First-principles data

Q: What does GGA-PBEsol give for Al₂Fe₃Ga (No. 123)?
A: The magnetic moment is 0.34 μB per atom.

Task: estimate the HSE06 hybrid DFT result for chalcopyrite P₂SiZn (No. 122).
Answer: volume 19.0 Å³ per atom